DFT results

| formula | space group | case | theory | remark | workfunction [eV] |
|---|---|---|---|---|---|
| CoAu2CuSn4 | P3m1 | (11-20) surface, 4.1 Å film | r2SCAN+rVV10 | - | 4.42 |
| monoclinic PtSn$_2$ | P2$_1$/c, no. 14 | (100) slab, 12.1 Å thick layer | DFT-r2SCAN | - | 4.32 |
| Ti3Ru | P4/mmm | (110) surface, 4.3 Å film | DFT-PBEsol | - | 4.18 |
| Ag5Cu4 | P31m | (10-10) surface, 12.4 Å film | DFT-r2SCAN | - | 4.07 |
| tetragonal Mg$_3$Ru | I4/mmm, no. 139 | (100) slab, 8.2 Å thick layer | DFT-HSE06 | - | 3.45 |
| tetragonal V$_5$WRu$_4$ | P4/mmm, no. 123 | (110) slab, 8.5 Å thick layer | DFT-PBEsol | - | 4.84 |
| ZrIrSi | Pnma | (100) surface, 6.5 Å film | r2SCAN+SOC | - | 4.66 |
| Hf$_3$Ti$_2$S$_4$Se$_6$ | - | niobium substituting for titanium (next to 1 S and 5 Se) in a sheet, on 1 of 4 sublattice sites | DFT-HSE06 | doubtful | 5.27 |
| inverse Heusler Fe2CoSi | F-43m | (110) surface, 3.9 Å film | DFT-HSE06 | - | 4.68 |
| orthorhombic Ti$_5$Ru$_6$Al | Immm, no. 71 | (001) slab, 12.9 Å thick layer | DFT-HSE06 | - | 4.47 |
| VMo3 | Immm | (010) surface, 6.5 Å film | N12 | - | 4.45 |
| monoclinic RuRh$_2$Pt$_6$ | C2/m, no. 12 | (001) slab, 7.8 Å thick layer | r2SCAN+SOC | - | 4.67 |